First-principles data

## fluorinated m-HfO$_{2}$($\bar{1}$11) with 18.3 F/nm², reaction Hf(PMe3)2* + 4 F* → Hf vacancy + HfF4(PMe3)2(g) at a top Hf atom (originally bonded to 6 F; already out on the surface, 6.3 Å from its lattice site), 1.31 nm² cell of a rebuilt version of the surface
rev-vdW-DF2//r2SCAN+rVV10 results
remark: not checked against measurements; a state may be metastable; the surface has many rebuilt forms, and lower ones may exist; the surface is metastable, as it has a lower form
E$_{des}$ of the etch product: 3.22 eV

## LaCl$_{3}$ surface with (10$\bar{1}$0) orientation, reaction La(acnac)2* + Cl* → La vacancy + LaCl(acnac)2(g) (acnac = 4-iminopent-2-en-2-olate) at a top La atom (originally bonded to 8 Cl), 1.96 nm² surface cell
ωB97M-V//r2SCAN+rVV10 results
remark: not checked against measurements
E$_{des}$ of the etch product: 5.38 eV

## a-ZrF$_{4}$, reaction Zr(PMe3)2* + 4 F* → Zr vacancy + ZrF4(PMe3)2(g) at a top Zr atom (originally bonded to 6 F), 1.39 nm² surface cell
HSE06-D3(BJ)//r2SCAN+rVV10 results
remark: not checked against measurements; a state may be metastable; one site of one small amorphous model
E$_{des}$ of the etch product: 3.54 eV

## GaF$_{3}$(01$\bar{1}$2) (5-fold-coordinated site), reaction GaH2* + F* → Ga vacancy + GaH2F(g) at a top Ga atom (originally bonded to 5 F), 2.01 nm² surface cell
rev-vdW-DF2//r2SCAN+rVV10 results
remark: not checked against measurements; a state may be metastable
E$_{des}$ of the etch product: 2.39 eV

## (01$\bar{1}$2) face of α-AlF$_{3}$ after addition of one AlF$_{3}$ formula unit, reaction Al(THF)* + 3 F* → AlF3(THF)(g) at the added Al atom (originally bonded to 5 F), 1.92 nm² surface cell
RPBE//r2SCAN+rVV10 results
remark: not checked against measurements; a state may be metastable
E$_{des}$ of the etch product: 0.85 eV

## ($\bar{1}$11)-oriented β-ZrF$_{4}$ surface, reaction ZrH4* → Zr vacancy + ZrH4(g) at a top Zr atom (originally bonded to 6 F), 1.80 nm² surface cell
r2SCAN+rVV10 results
remark: not checked against measurements
E$_{des}$ of the etch product: 4.39 eV

## fluorinated α-Al2O3(0001), with 10.2 F per nm², reaction Al(CH3COO)* + 2 F* → Al vacancy + AlF2(CH3COO)(g) at a top Al atom (originally bonded to 3 F and 3 O), in a rebuilt form of the surface, 1.37 nm² cell
RPBE//r2SCAN+rVV10 results
remark: not checked against measurements; the surface has many rebuilt forms, and lower ones may exist
E$_{des}$ of the etch product: 3.34 eV